Computed values

HSE06 hybrid DFT gives a N vacancy paired with a Ti-on-Si substitution in beta-Si3N4 (on the N site with 3 Si neighbours at a mean 1.74 Å, net spin 1 μB at charge -2 and 2 μB at charge -3) (remark: the spin is unsure) a mass-weighted displacement ΔQ between charge states -2 and -3 of 1.25 amu^½ Å and a maximum atomic displacement between charge states -2 and -3 of 0.12 Å.
HSE06 hybrid DFT gives nitrogen vacancy near the interface of (1-100)-oriented GaN with Si3N4 (3.5 Å into the amorphous Si3N4 from interface 2, at a site bonded to 3 Si) (remark: one site in one model; the defect moves or rebonds away from this site; this method missed its lab check; includes rebonding) a mass-weighted displacement ΔQ between charge states +1 and -1 of 11.2 amu^½ Å.
DD-r²SCAN predicts that an O vacancy paired with a S-on-O substitution in β-Ga2O3 in C2/m, #12 (on the O site with 3 Ga neighbours at a mean 1.91 Å and the O site with 4 Ga neighbours at a mean 2.01 Å, net spin 0 μB at charge +2 and 1 μB at charge +1, in a metastable form at charge +1) (remark: one charge is never the lowest (negative U)) has a mass-weighted displacement ΔQ between charge states +2 and +1 of 2.98 amu^½ Å and a maximum atomic displacement between charge states +2 and +1 of 0.18 Å.
r2SCAN meta-GGA predicts that a Mo-on-Al substitution in wurtzite AlN (net spin 1 μB at charge +2 and 2 μB at charge +1) has a mass-weighted displacement ΔQ between charge states +2 and +1 of 1.01 amu^½ Å and a maximum atomic displacement between charge states +2 and +1 of 0.08 Å.
DD-r²SCAN gives a C-on-B substitution in h-BN (net spin 0 μB at charge +1 and 1 μB at charge 0) a mass-weighted displacement ΔQ between charge states +1 and 0 of 0.74 amu^½ Å and a maximum atomic displacement between charge states +1 and 0 of 0.16 Å.
r2SCAN meta-GGA predicts that F on O's site next to Ti on Hf's site in monoclinic HfO2 in P21/c (on the O site with 3 Hf neighbours at a mean 2.08 Å, net spin 1 μB at charge 0 and 2 μB at charge -1) has a mass-weighted displacement ΔQ between charge states 0 and -1 of 1.41 amu^½ Å and a maximum atomic displacement between charge states 0 and -1 of 0.11 Å.
r2SCAN meta-GGA predicts that Cd on Ga's site next to Zn on Ga's site in wurtzite GaN in P63mc (net spin 1 μB at charge -1 and 0 μB at charge -2, in a metastable form at charge -2) (remark: the pair isn't bound at some charges) has a mass-weighted displacement ΔQ between charge states -1 and -2 of 0.94 amu^½ Å and a maximum atomic displacement between charge states -1 and -2 of 0.05 Å.
DD-r²SCAN predicts that an interstitial vanadium atom paired with substitutional Au in diamond cubic Si in Fd-3m, #227 (net spin 1 μB at charge +1 and 2 μB at charge 0) (remark: may be a broken-symmetry spin state) has a mass-weighted displacement ΔQ between charge states +1 and 0 of 1.25 amu^½ Å and a maximum atomic displacement between charge states +1 and 0 of 0.06 Å.
DD-r²SCAN predicts that a Ge-on-Y substitution in bixbyite Y2O3 (on the Y site with 6 O neighbours at a mean 2.28 Å, net spin 0 μB at charge +1 and 1 μB at charge 0) (remark: one charge is never the lowest (negative U)) has a mass-weighted displacement ΔQ between charge states +1 and 0 of 5.09 amu^½ Å and a maximum atomic displacement between charge states +1 and 0 of 0.93 Å.
r2SCAN meta-GGA predicts that a Si vacancy paired with a N-on-C substitution in 4H-SiC in P63mc, #186 (on the hexagonal site of C and the quasi-cubic site of Si, net spin 2 μB at charge -1 and 1 μB at charge -2) has a mass-weighted displacement ΔQ between charge states -1 and -2 of 0.64 amu^½ Å and a maximum atomic displacement between charge states -1 and -2 of 0.05 Å.
r2SCAN meta-GGA predicts that Re on In's site in bixbyite In2O3 in Ia-3 (on the In site with 6 O neighbours at a mean 2.18 Å, net spin 2 μB at charge +2 and 3 μB at charge +1, in a metastable form at charge +2) has a mass-weighted displacement ΔQ between charge states +2 and +1 of 1.58 amu^½ Å and a maximum atomic displacement between charge states +2 and +1 of 0.13 Å.
HISS gives a Hf-on-Si substitution paired with a F-on-O substitution in alpha-quartz SiO2 in P3221, #154 (net spin 0 μB at charge +1 and 1 μB at charge 0, in a metastable form at charge 0) (remark: it has rearranged away from the named sites; one charge is never the lowest (negative U)) a mass-weighted displacement ΔQ between charge states +1 and 0 of 11.47 amu^½ Å and a maximum atomic displacement between charge states +1 and 0 of 0.75 Å.
HSE06 hybrid DFT gives an O vacancy paired with a Si-on-Hf substitution in ordered Hf0.5Zr0.5O2 in Pc, #7 (on the O site with 2 Hf + 1 Zr neighbours at a mean 2.11 Å, net spin 1 μB at charge +1 and 0 μB at charge 0, in a metastable form at charge +1) (remark: it has rearranged away from the named sites; one charge is never the lowest (negative U)) a mass-weighted displacement ΔQ between charge states +1 and 0 of 3.35 amu^½ Å and a maximum atomic displacement between charge states +1 and 0 of 0.31 Å.
HSE06 hybrid DFT gives an O self-interstitial in hexagonal La2O3 (net spin 0 μB at charge 0 and 1 μB at charge -1, in a metastable form at charge 0) (remark: one charge is never the lowest (negative U)) a mass-weighted displacement ΔQ between charge states 0 and -1 of 6.29 amu^½ Å and a maximum atomic displacement between charge states 0 and -1 of 0.93 Å.
HISS gives an Y-on-Ge substitution in quartz-type GeO2 (net spin 1 μB at charge +2 and 2 μB at charge +1) (remark: it has rearranged away from the named sites; the same atoms are lower as another defect; the spin is unsure; may be a broken-symmetry spin state) a mass-weighted displacement ΔQ between charge states +2 and +1 of 3.26 amu^½ Å and a maximum atomic displacement between charge states +2 and +1 of 0.27 Å.
HSE06 hybrid DFT gives an O vacancy near the o-HfO2(100)/a-SiO2 interface (1.8 Å into the orthorhombic HfO2 from interface 2, at a site bonded to 3 Hf) (remark: one site in one model; not converged with the cell's size; this method missed its lab check; includes rebonding) a mass-weighted displacement ΔQ between charge states 0 and -2 of 9.6 amu^½ Å.
DD-r²SCAN gives a C-on-O substitution in wurtzite ZnO (net spin 2 μB at charge 0 and 1 μB at charge -1) a mass-weighted displacement ΔQ between charge states 0 and -1 of 2.85 amu^½ Å and a maximum atomic displacement between charge states 0 and -1 of 0.14 Å.
r2SCAN meta-GGA predicts that a Tc-on-Zr substitution in monoclinic ZrO2 in P21/c, #14 (net spin 0 μB at charge +3 and 1 μB at charge +2) has a mass-weighted displacement ΔQ between charge states +3 and +2 of 1.63 amu^½ Å and a maximum atomic displacement between charge states +3 and +2 of 0.13 Å.